Simulation summary

Formula  Space group  Theory  Highest zone-centre vibration of the computed cell [cm⁻¹]
tetragonal Li4SO  #123  PBEsol  651.0
rhombohedral GaYO3  #167  SevenNet-0 (machine-learned potential)  660.5